According to DFT-r2SCAN, Re at the Σ3 (111)[1-10] symmetric tilt grain boundary in bcc Mo (substituting for Mo 2.9 Å from the boundary plane, one solute atom per 0.69 nm²) (remark: this method missed its lab check) has a segregation energy from a substitutional site in bulk Mo (negative if bound) of -0.13 eV.